Crystal; Space group; Functional; Modulus of elasticity in shear [GPa]; E [GPa]; Poisson's coefficient ν; Density [g/cc]; Bulk modulus (K) [GPa]; Universal anisotropy
monoclinic Ru2Sr2As2N; C2/m; DFT-r2SCAN; 42.4; 109; 0.28; 6.49; 80.6; 0.77
monoclinic Nb9Ta2; C2/m; DFT-r2SCAN; 32.3; 91.5; 0.42; 10; 180; 1.2
triclinic Ga2MnTe3S; P1; r²SCAN+rVV10; 19.0; 48.4; 0.27; 5.05; 34.6; 1.2
TaPtTe5; Cmcm; r²SCAN+rVV10; 18.7; 48.1; 0.28; 8.52; 29.3; 6.7